Computed values

DFT (PBEsol) gives F2 Mn2 O1 Se2 Sr2 (space group I4/mmm) a bulk modulus B of 68 GPa.

PET-OMat-S+D3(BJ) (machine-learned potential) gives Ag1 Hg2 In1 S1 Se3 (space group Cm) a bulk modulus B of 47 GPa.

DFT (PBEsol) predicts that Ag1 In1 Sc6 Zn4 (space group I4/mmm) has a bulk modulus B of 83 GPa.

PET-OMAD-S (machine-learned potential) predicts that Cs2SnCl4IBr (space group I4mm) has a bulk modulus B of 11 GPa.

PET-OMAD-S (machine-learned potential) predicts that Ge1 Nb1 Pt1 (space group P63mc) has a bulk modulus B of 189 GPa.

DFT (PBEsol) predicts that BaSr2BPO3 (space group P63mc) has a bulk modulus B of 54 GPa.

HSE06 hybrid DFT predicts that LaRhNiP2 (space group I-4m2) has a bulk modulus B of 145 GPa.

DFT (PBEsol) predicts that Be1 S1 Se5 Zn5 (space group Pm) has a bulk modulus B of 69 GPa.

DFT (PBEsol) gives Cu2STe (space group I-42d) a bulk modulus B of 80 GPa.

PET-OMat-S (machine-learned potential) predicts that Ca2Pd (space group I4/mcm) has a bulk modulus B of 36 GPa.

SevenNet-0 (machine-learned potential) gives Br2 Ca3 I1 Sb1 (space group P4/mmm) a bulk modulus B of 33 GPa.

PET-OMAD-S (machine-learned potential) predicts that Cr3 V1 (space group Fm-3m) has a bulk modulus B of 229 GPa.

PET-OMAD-S (machine-learned potential) gives ordered HgSn0.5Si0.5As2 (space group I-4) a bulk modulus B of 59 GPa.

DFT (PBEsol) gives Hg3 Pt2 Sr1 (space group P6/mmm) a bulk modulus B of 94 GPa.

MACE-MPA-0 (machine-learned potential) predicts that Au9 Li1 Pt2 (space group P-3m1) has a bulk modulus B of 135 GPa.

HSE06 hybrid DFT gives Mo1 Ni1 Ti2 (space group P4/mmm) a bulk modulus B of 172 GPa.